Simulation summary

wurtzite gallium mononitride, K-on-Ga substitution, charge -1, spin 1/2, about Cs symmetry, nucleus: K with 5 N at 2.33 to 3.12 Å, part of the defect, 2.33 Å from the atom with the most spin; r2SCAN on HSE06 geometries (remark: the isotropic part lacks core polarization); ³⁹K isotropic hyperfine coupling constant A_iso: 6.89 MHz; anisotropic ³⁹K hyperfine constant b (A∥ = a + 2b): 6.90 MHz
alpha-quartz silicon(IV) oxide [P3_221, No. 154], C-on-O substitution paired with a K interstitial defect, charge 0, spin 1/2, about C1 symmetry, nucleus: K with 8 O at 2.48 to 3.01 Å, part of the defect, 4.96 Å from the atom with the most spin; hybrid DFT (HSE06) (remark: the isotropic part lacks core polarization); ³⁹K isotropic hyperfine coupling constant A_iso: -0.05 MHz; anisotropic ³⁹K hyperfine constant b (A∥ = a + 2b): 0.03 MHz